We ran DFT-r2SCAN on amorphous P13Se87 (remark: a learned potential made the glass) and found that its static relative permittivity is 9.99.

When amorphous SnO$_2$-HfO$_2$ (molar ratio 70:30) is calculated with DFT-r2SCAN (remark: a learned potential made the glass), the static relative permittivity is 15.2.

We ran r²SCAN with HSE06's shift on amorphous Hf60Si32Ti8 oxide (remark: a learned potential made the glass) and found that its calculated Tauc-plot optical bandgap is 4.45 eV and its refractive index at 633 nm is 1.919.

We ran DFT-r2SCAN on amorphous Al$_2$O$_3$-MgO (molar ratio 72.4:27.6) (remark: a learned potential made the glass) and found that its static relative permittivity is 8.59.

When amorphous Mg$_{0.48}$Si$_{0.44}$Ti$_{0.08}$O$_{1.16}$N$_{0.24}$ is calculated with DFT-r2SCAN (remark: a learned potential made the glass), the energy of formation per atom is -2.607 eV per atom.

When amorphous Si95Al5 oxide is calculated with DFT-r2SCAN (remark: a learned potential made the glass), the energy of formation per atom is -2.914 eV per atom.

When amorphous S$_{54}$Sb$_{31}$Se$_{15}$ is calculated with r²SCAN+rVV10 (remark: a learned potential made the glass), the mass per unit volume is 3.996 g/cm3, the Young's modulus is 19.7 GPa, the average bond length d$_{avg}$ is 2.468 Å and the ΔE$_{form}$ is -0.113 eV per atom.

When amorphous Si74H26 at 2.272 g/cm³ is calculated with DFT-r2SCAN (remark: a learned potential made the glass), the static relative permittivity is 13.6.